Calculated properties

Within DFT (r2SCAN), Sc27GeN24 in P4mm is found to have a bulk modulus of 172 GPa.
Zr36Ni11N12I in Pmm2 was studied in DFT (r2SCAN), where its bulk modulus equals 161 GPa.
Within r²SCAN+rVV10, HfPd2Hg in P4/nmm is found to have a bulk modulus of 131 GPa.
Within DFT (r2SCAN), Ni8PdPt3Ir4O32 in P2 is found to have a bulk modulus of 187 GPa.